Computed values

Compound	Symmetry	Case	Method	Result
Co2 Ga1 Ru1	Fm-3m	-	G0W0 from PBEsol	G0W0/PBEsol hot-electron lifetime at 2 eV 2.9 fs; electron IMFP at 2 eV from PBEsol-based G0W0 2.9 nm; electron IMFP at 5 eV from PBEsol-based G0W0 1.2 nm; τh at 2 eV (G₀W₀, PBEsol starting point) 3.2 fs; hole λ_inel (2 eV, G₀W₀ on PBEsol) 0.6 nm; λ_maj/λ_min for 2 eV electrons (G0W0/PBEsol) 4.4
Ge7 N10 Ra1	Pc	-	r²SCAN	net magnetic moment μ 0.00 μB/atom
Ti6Pb2O	P-3m1	-	r²SCAN	mass density 7.97 g/cc; energy relative to competing phases -4 meV/atom; E_coh per atom 4.83 eV atom⁻¹; electronic density of states at the Fermi level N(EF) 0.77 per eV per atom
N5 Sc4 Zr1	I4/m	(310)-oriented surface	r²SCAN	work function Φ 2.35 eV
La3 S1 Te2	P-3m1	-	r²SCAN+rVV10	mass density 6.34 g/cc; energy relative to competing phases 22 meV/atom; E_coh per atom 5.49 eV atom⁻¹; electronic density of states at the Fermi level N(EF) 0.66 per eV per atom
ordered Hf₀.₇₅Ti₀.₂₅N	R-3m	-	r²SCAN	r2SCAN superconducting gap anisotropy on the Fermi surface 40 %; clean-limit coherence length (r2SCAN) 49 nm; λL (clean limit, r2SCAN) 38 nm; r2SCAN product λ⟨ω²⟩ of EPC constant and mean square phonon frequency 1106 meV²; Allen-Dynes logarithmic average frequency ωln calculated with the r2SCAN functional 24.9 meV
As1 Mg1 P1 Sn1	I2₁2₁2₁	-	a fit to the RPA's screening (on r²SCAN's bands)	range-separation parameter μ 1.15 Å⁻¹
Ge3Te4	R-3m	-	HSE06+D3	fractional four-phonon scattering rate Γ4/Γ_tot of heat-carrying phonons at 300 K from the HSE06 Boltzmann transport equation (BTE) 7.7 %; thermal-conductivity-weighted median phonon mean free path at 300 K from HSE06 BTE calculations 13.8 nm